PdSi (space group P4/nmm) by r2SCAN => unscreened free-carrier plasma energy ħω_p 5.43 eV, smallest principal Drude plasma energy ħω_p 5.15 eV, lowest-energy plasmon 20.32 eV, solar absorptivity of the opaque material 45 %, light transmittance τv of a 10 nm layer 25 %, width of the energy range where the principal components of Re ε differ in sign 0.00 eV
C8H12Br4 (space group P2_1/c) by r2SCAN+rVV10 => average Bader charge of C 0.00 e, average Bader charge of H 0.06 e, average Bader charge of Br -0.18 e